At the SCAN level, Zr2CSn MAX phase (space group P63/mmc) (+1.5% biaxial strain in the (0001) plane, other dimensions held) shows an electronic DOS in a window of about ±0.2 eV centered on the Fermi energy of 0.372 states/eV per atom.
According to optB88-vdW, Au₃Ag₄In₅ (space group No. 8) ((010) plane strained biaxially by -2.25%, remaining dimensions unchanged) has a calculated bandgap energy of 0.00 eV.
According to DFT-PBE, Ga₄PAs₂Sb (space group No. 6) ((001) in-plane biaxial strain of -3.6%) has a strain energy per atom of 27.57 meV per atom and an average in-plane normal stress (+ tensile, − compressive) of -5.037 GPa.
According to DFT-PBE, ScAuGa (space group No. 186) ((0001) plane strained biaxially by +1.6%, remaining dimensions unchanged) has an average distance from each atom to its closest neighbor of 2.748 angstrom, a distance from gallium to the closest atom in its first coordination shell of 2.625 angstrom and a d_max from Ga to its first coordination shell of 2.625 angstrom.
At the DFT-PBE level, Pb₆S₅Se (space group No. 164) ((0001) in-plane biaxial strain of +1.2%) shows a cell parameter a of 4.321 angstrom, a cell parameter along the c axis of 20.67 angstrom, a crystal density of 7.366 g/cm^3, an average distance from each atom to its closest neighbor of 3.025 angstrom, a distance from sulfur to the closest atom in its first coordination shell of 3.016 angstrom and a d_max from S to its first coordination shell of 3.020 angstrom.
At the DFT-r2SCAN level, Cs₂NaYCl₆ (space group No. 123) (P4/mmm ordering, 67% unlike pairs) shows a crystal density of 3.150 g/cm^3 and an average distance from each atom to its closest neighbor of 2.861 angstrom.
According to optB88-vdW, Sr₂CoMoO₆ (space group No. 225) (at 2 gigapascals) has a net spin moment of 0.10 μ_B/atom.
According to PET-MAD-S 1.6 (machine-learned potential), Hg₃InGa₂C₃ (space group No. 189) has a Hill-averaged shear modulus G_H of 34.62 GPa, a modulus of elasticity (Hill average) of 91.39 GPa, a C11 of 187.9 GPa, a C12 of 80.85 GPa, a C13 of 31.13 GPa and a C33 of 128.7 GPa.
According to DFT-HSE06, rutile SnO₂ (space group No. 136) has a calculated E_g (direct) of 2.266 eV. When it is measured, the band gap is 3.7 eV (n-type).
According to PET-OMat-S (machine-learned potential), MoGeSi (space group No. 11) (+3% [100] uniaxial strain) has a strain energy per atom of 8.677 meV per atom and a uniaxial stress σ (positive in tension) of 6.154 GPa.
According to GW (G0W0 from PBE), YAlO₃ (space group No. 167) has a calculated E_g (direct) of 7.199 eV.
At the PET-OMat-S (machine-learned potential) level, Ag₆ZnSi (space group No. 25) ((001) in-plane biaxial strain of +0.75%) shows a strain energy per atom of 0.612 meV per atom and an average in-plane normal stress (+ tensile, − compressive) of 0.735 GPa.
At the DFT-PBEsol level, cubic SrF₂ ((110) in-plane biaxial strain of +1%) shows a strain energy per atom of 0.860 meV per atom and an average in-plane normal stress (+ tensile, − compressive) of 1.205 GPa.
At the DFT-PBEsol level, ScCuZn (space group Cmcm) shows a cell volume per atom of 15.7 Å³ per atom.
At the revPBE level, AuPSSe (space group No. 160) (at 3 gigapascals) (remark: doubtful: the gap is so narrow that the bands may be inverted) shows a hole effective mass (harmonic mean over directions) of 0.487 m_0.
At the DFT-PBEsol level, MgZr₂O₅ (space group No. 63) (at 5 gigapascals) shows a cell volume per atom of 13.0 Å³ per atom.
According to SevenNet-l3i5 (machine-learned potential), InP (space group No. 187) has a bulk modulus B_0 of 53 GPa. Experiment gives InP (cubic, F-43m) a bulk modulus of 71 GPa.
At the DFT-PBEsol level, InBSb₂ (space group No. 156) shows a ΔH_f of 0.45 eV/atom.
According to SevenNet-l3i5 (machine-learned potential), MgCd₂Cu₂HgO₆ (space group No. 8) has a min. optical phonon freq. at Γ (imag. as negative) of 25.33 cm^-1.
At the DFT-PBEsol level, a two-dimensional (2D) nanosheet of TiSe₂ (biaxial in-plane strain ε = -1.2%) shows an average distance from each atom to its closest neighbor of 2.526 angstrom, a vertical height h between the lowest and highest atoms of 3.151 angstrom, a distance from titanium to the closest atom in its first coordination shell of 2.526 angstrom and a d_max from Ti to its first coordination shell of 2.526 angstrom.
At the SevenNet-l3i5 (machine-learned potential) level, YSc₂N₃ (space group No. 71) (-0.5% [100] uniaxial strain) shows a cell volume per atom of 12.7 Å³ per atom.
According to PW91, fluorite-type CoSi₂ (remark: without LO-TO splitting) has an ω_max(Γ) of 326 cm^-1.
According to DFT-PBE, InAl₃P₂As₂ (space group No. 25) ((010) plane strained biaxially by +3%, remaining dimensions unchanged) has a hole effective mass (harmonic mean over directions) of 0.219 m_0.
According to DFT-HSE06, HfSnGe2O8 (space group Cmmm) has a calculated E_g (direct) of 3.637 eV.